DFT results

According to BEEF-vdW, cubic Li3AsSe4 (P-43m) (remark: doubtful: the gap is so narrow that the bands may be crossed or inverted) has a theoretical band-gap energy of 0.1 eV.